First-principles data

Ba2 Ni1 O6 Pt1 in P-3m1, no. 164, p-type transport by HSE06 + spin-orbit coupling -> S at carrier concentration 1e+18 cm⁻³ and T = 300 K 734 μV K⁻¹, S at carrier concentration 1e+19 cm⁻³ and T = 300 K 536 μV K⁻¹, S at carrier concentration 1e+20 cm⁻³ and T = 300 K 337 μV K⁻¹, S at carrier concentration 1e+21 cm⁻³ and T = 300 K 142 μV K⁻¹
K2 Mn2 O15 Si4 Zn4 in Imm2, no. 44 by r²SCAN+U -> mean phonon frequency ⟨ω⟩ for K atoms 134 cm^-1, mean phonon frequency ⟨ω⟩ for Zn atoms 186 cm^-1, mean phonon frequency ⟨ω⟩ for Mn atoms 208 cm^-1, mean phonon frequency ⟨ω⟩ for Si atoms 587 cm^-1, mean phonon frequency ⟨ω⟩ for O atoms 479 cm^-1
Cu2 Ge1 Hg1 S3 Te1 in Cm, no. 8 by r2SCAN -> phonon free energy Fph(50 K) 30 meV per atom, phonon free energy Fph(100 K) 25 meV per atom, phonon free energy Fph(200 K) 2 meV per atom, phonon free energy Fph(298 K) -31 meV per atom, phonon free energy Fph(600 K) -175 meV per atom, phonon free energy Fph(1000 K) -426 meV per atom
O6 Si2 Ti1 in C2/c, no. 15 by r2SCAN -> mean phonon frequency ⟨ω⟩ for Ti atoms 338 cm^-1, mean phonon frequency ⟨ω⟩ for Si atoms 588 cm^-1, mean phonon frequency ⟨ω⟩ for O atoms 521 cm^-1